DFT results

PBEsol+DMFT predicts that Sc3CoGa3Ge2 (scandium cobalt gallium germanide) (P-62m, hexagonal) has a highest long-lived on-site d-electron moment in the paramagnetic (PM) phase of 0.083 μB, a max. instantaneous d moment of 1.391 μB and a m*/m_band of 1.064.